Calculated properties

Task: estimate the mBEEF result for a film with its surfaces parallel to the (10-10) planes of Pt (approx. thickness 10 Å, Rh instead of the outermost Pt).
Answer: E_vac − E_F 5.11 eV